monoclinic ordered Co3Al2.5Ga1.5 [Pm] by DFT (r2SCAN) -> lattice constant a 6.816 Å, lattice constant b 3.997 Å, lattice constant c 6.925 Å, density 6.529 g/cm³, mean distance to the nearest neighbour 2.405 Å, β of the conventional cell 109.8 °
SbInPAs [R3m], at 4 GPa by SCAN -> density of states within about 0.2 eV of the Fermi level 0.214 states/eV per atom, mean Fermi velocity 5.741 10⁵ m/s
AgCuInTe3 [Cm] by DFT (LDA) -> volume 29.0 Å³/atom
monoclinic In8AsP3Sb4 [C2] by PBE0-1/3 -> calculated smallest direct gap 1.699 eV
Zr2PtIr3Si4 [P-4m2] by DFT-PBEsol -> volume 15.6 Å³/atom
hexagonal AlB3N2As2 [P-6m2] by vdW-DF3-opt1 -> volume 14.8 Å³/atom
tetragonal Sn2FeRhSr2 [P-4m2] by DFT-PBEsol (remark: not the ground state) -> energy of formation -0.39 eV/atom
hexagonal Zn2BaSi [P6_3/mmc] by DFT-PBEsol -> energy of formation -0.17 eV/atom
BaAsP2 [P-1] by hybrid DFT (HSE06) -> bulk modulus 42 GPa
tetragonal AlCoFe [I4mm] by DFT-PBEsol -> net moment 1.05 μB/atom
AlMo2TiC2 MAX phase by MS1 -> volume 12.1 Å³/atom
TiAl3-type Pt3V, -3% [001] uniaxial strain by PBEsol+SOC -> density of states within about 0.2 eV of the Fermi level 0.958 states/eV per atom, largest spin moment on one atom 0.355 μB, largest orbital moment on one atom, in size 0.045 μB; vs expt.: unstrained Pt3V (phase not stated): ordered moment = 1 μB (for V, 1.7 K, atomically ordered)